First-principles data

compound	symmetry	system	theory	remark	result
Al8In(001)	I4/mmm	4.0-Å-thick slab	LDA	doubtful	density of states within about 0.2 eV of the Fermi level 0.506 states/eV per atom
GaIn6As2PSb4	Cm	-	BEEF-vdW	doubtful: it includes the strain energy of another functional's geometry	energy of mixing from In6GaAs3Sb4 and In6GaP3Sb4 in the Cm structure -1.516 meV/atom
Heusler ScPd2In	Fm-3m	(110) surface, 4.6 Å film	WC	doubtful: it includes the strain energy of another functional's geometry	surface energy 1.35 J/m²
Cd6S4SeTe	P1	In substituting for Cd (next to 2 S, 1 Se and 1 Te), 1 in 12	r2SCAN	-	calculated widest gap near the Fermi level 0.585 eV; calculated gap between filled and empty levels 0.000 eV
Ba2P7Br	P21/m	Ge on the P site (site 5 of 5), 1 out of 28	PBEsol	doubtful	substitution energy 1.25 eV
InAu2Pd	P4/mmm	neutral Pd vacancy, vs. pure elements, 32 atoms/cell	r²SCAN+SOC	-	formation energy 0.84 eV
PdIrLa	Imma	-	LDA	-	calculated band gap 0.00 eV
ordered Ta1.5Nb0.5S5	P1	-	r2SCAN	-	volume 22.1 Å³ per atom